DFT results

Within r2SCAN, TiCuNi4 (space group R3m) is found to have an energy of formation of -0.16 eV per atom.